Calculated properties

AgMoF8 (P42/m) was studied in r2SCAN+U, where its E_form equals -2.10 eV atom⁻¹.
Within PBE, BaSnSb₂ (I4̄2d) is found to have a mass density of 5.33 g/cm³, a decomposition energy (negative if stable) of 126 meV atom⁻¹, an E_coh of 3.05 eV atom⁻¹ and a DOS at E_F of 0.11 per eV per atom.
Dy3CoGaS7 (P63) was studied in r2SCAN, where its transport spin polarization for the optimal current direction equals 0.0 %, its max. AM spin splitting equals 0.00 eV, its avg. altermagnetic splitting ΔE_avg equals 0.000 eV and its energy of the lowest non-altermagnetic order relative to the lowest altermagnetic order equals -5.6 meV per magnetic atom.
Within r2SCAN, Gd₂Co₅B₄ (Fmmm) is found to have an E_form of -0.42 eV atom⁻¹.